We ran rev-vdW-DF2 on RhO(MeCp) adsorbed on Rh(100) (remark: this method missed its lab check; a bond is so stretched that an adsorbate may be little more than its pieces) and found that its formation energy referenced to solid Rh and gas-phase CH₄, H₂O and H₂ is 5.05 eV.
When Rh in place of one N atom 2.1 Å below the TiN(100) surface is calculated with BEEF-vdW on rescaled rev-vdW-DF2 geometries (remark: the same calculation in rev-vdW-DF2 missed its lab check on pure metals), the substitution energy of Rh for N, Rh from solid Rh, N returned to gaseous NH₃ minus 3/2 H₂ is 5.55 eV and the energy of segregation from the corresponding site 4.3 Å deep to this site (negative if favorable) is -0.32 eV.